{"formula": "orthorhombic Ca7SnN6", "sg": "Ibam", "xc": "r2SCAN", "one-dimensional rms displacement of Ca atoms at 0 K [Å]": 0.050, "one-dimensional rms displacement of Sn atoms at 0 K [Å]": 0.032, "one-dimensional rms displacement of N atoms at 0 K [Å]": 0.063}
{"formula": "monoclinic LaMoN3", "sg": "C2/c", "case": "n-type conduction", "xc": "r2SCAN+SOC", "thermopower S with 1e+18 carriers/cm³ at 600 K [uV/K]": -757, "thermopower S with 1e+19 carriers/cm³ at 600 K [uV/K]": -559, "thermopower S with 1e+20 carriers/cm³ at 600 K [uV/K]": -360, "thermopower S with 1e+21 carriers/cm³ at 600 K [uV/K]": -164}
{"formula": "rhombohedral CsPbF3 (cesium lead trifluoride)", "sg": "R3c", "case": "free holes", "xc": "HSE06+SOC", "thermopower S with 1e+18 carriers/cm³ at 900 K [uV/K]": 586, "thermopower S with 1e+19 carriers/cm³ at 900 K [uV/K]": 388, "thermopower S with 1e+20 carriers/cm³ at 900 K [uV/K]": 201, "thermopower S with 1e+21 carriers/cm³ at 900 K [uV/K]": 79}
{"formula": "tetragonal BaZn2P2", "sg": "I4/mmm", "xc": "r2SCAN", "high-frequency relative permittivity": 10.7, "vibrational part of the static dielectric constant": 19.2, "index of refraction (n)": 3.26, "optical anisotropy Δn": 0.267, "reflectivity below the band gap": 0.282, "high-frequency polarizability α_∞ [Å³ per formula unit]": 19.4}
{"formula": "monoclinic Lu2O2(O2)", "sg": "C2/m", "xc": "r2SCAN", "frequency of the strongest IR mode [cm^-1]": 302, "integrated IR intensity (strongest peak) [km/mol]": 874, "sum of IR intensities [km/mol]": 3018, "maximum polar LO phonon wavenumber [cm^-1]": 583}
{"formula": "orthorhombic Ti2VO4", "sg": "Fdd2", "xc": "r2SCAN+U", "mean Ti on-site force constant [N/m]": 244, "mean V on-site force constant [N/m]": 274, "mean O on-site force constant [N/m]": 193}
{"formula": "tetragonal BaPb2IF5", "sg": "P4/nmm", "xc": "r2SCAN", "average vibrational frequency of the barium atoms [cm^-1]": 91, "average vibrational frequency of the lead atoms [cm^-1]": 82, "average vibrational frequency of the iodine atoms [cm^-1]": 60, "average vibrational frequency of the fluorine atoms [cm^-1]": 225}
{"formula": "AgCu2TaSe4", "sg": "P-42m", "case": "holes", "xc": "r2SCAN+SOC", "thermopower S with 1e+18 carriers/cm³ at 600 K [uV/K]": 640, "thermopower S with 1e+19 carriers/cm³ at 600 K [uV/K]": 442, "thermopower S with 1e+20 carriers/cm³ at 600 K [uV/K]": 253, "thermopower S with 1e+21 carriers/cm³ at 600 K [uV/K]": 106}
{"formula": "soluble anhydrite (calcium sulphate)", "sg": "P6_222", "xc": "r2SCAN", "average vibrational frequency of the calcium atoms [cm^-1]": 205, "average vibrational frequency of the sulfur atoms [cm^-1]": 693, "average vibrational frequency of the oxygen atoms [cm^-1]": 508}
{"formula": "monoclinic ZrTeS2", "sg": "P2_1/m", "case": "T = 600 K", "xc": "r2SCAN+rVV10", "phonon frequency below which 50% of the heat is carried for a grain size of 100 nm [cm^-1]": 60, "phonon frequency below which 90% of the heat is carried for a grain size of 100 nm [cm^-1]": 187}
{"formula": "monoclinic titanium monoxide", "sg": "C2/m", "case": "T = 600 K", "xc": "r2SCAN+U", "a-axis lattice thermal conductivity [W/m-K]": 10, "b-direction phonon thermal conductivity k_ph [W/m-K]": 10, "κ_lat (c axis) [W/m-K]": 8.7}
{"formula": "monoclinic ordered SnTe0.25S0.75", "sg": "Pm", "xc": "r2SCAN+SOC", "remark": "The undoped crystal's own electrons and holes change the coefficient by 10 μV/K or more up to 10¹⁸ per cm³ at 600 K and up to 10¹⁹ at 900 K, and the second set's often at heavier doping and lower temperature too. Those values hang on the gap, and on giving electrons and holes the same relaxation time. r2SCAN usually makes a gap too narrow. HSE06 gives these bands a gap of 0.67 eV", "intrinsic thermopower along the third most conductive direction at 300 K [uV/K]": -948, "intrinsic thermopower along the third most conductive direction at 600 K [uV/K]": -632, "intrinsic thermopower along the third most conductive direction at 900 K [uV/K]": -538}